Simulation summary

According to r2SCAN meta-GGA, ScZrAu in Pnma has a mean Bader charge (Sc) of 1.47 e, a mean Bader charge (Zr) of 1.39 e and a mean Bader charge (Au) of -2.86 e.
According to r2SCAN meta-GGA, La2Au2Al in C2/m has a mean Bader charge (La) of 1.42 e, a mean Bader charge (Au) of -1.95 e and a mean Bader charge (Al) of 1.07 e.
According to r2SCAN meta-GGA, CaRhZn4 in Pmma has a mean Bader charge (Ca) of 1.35 e, a mean Bader charge (Rh) of -1.04 e and a mean Bader charge (Zn) of -0.08 e.
According to r²SCAN+rVV10, BaAcAlSe4 in P21/m has a mean Bader charge (Ba) of 1.50 e, a mean Bader charge (Al) of 2.24 e, a mean Bader charge (Ac) of 2.03 e and a mean Bader charge (Se) of -1.44 e.